| Crystal | Space group | Theory | Nearest neighbours (Re–O) [Å] | Nearest neighbours (Hg–O) [Å] |
|---|---|---|---|---|
| Hg5Re2O10 | P2_1/c | r²SCAN+rVV10 | 1.73 | 2.04 |